| Compound | Case | Theory | Result |
|---|---|---|---|
| gaseous PtMe3 | name: trimethylplatinum | ωB97X-D3(BJ) | Hirshfeld partial charge on platinum 0.34 e; lowest net Hirshfeld charge of an individual CH₃ ligand -0.15 e; most positive sum of stockholder (Hirshfeld) atomic charges over one methyl ligand -0.05 e; spin population (Hirshfeld) of the platinum atom 0.54; lowest methyl ligand spin population (Hirshfeld) 0.02; highest spin population of a single coordinated methyl group from Hirshfeld analysis 0.22 |
| gaseous PtCl(CO)2⁺ | singlet, cation of: dicarbonylchloroplatinum | ωB97X-D3(BJ) | Hirshfeld partial charge on platinum 0.57 e; Hirshfeld partial charge on chlorine -0.07 e; minimum Hirshfeld charge on a single CO ligand 0.23 e; most positive Hirshfeld fragment charge of any coordinated CO 0.27 e |
| gaseous Pt(CO)2(NCMe) | name: (acetonitrile)dicarbonylplatinum | ωB97X-D3(BJ) | Hirshfeld partial charge on platinum 0.10 e; net Hirshfeld charge of each carbonyl (CO) ligand -0.12 e; Hirshfeld charge on the acetonitrile ligand 0.15 e |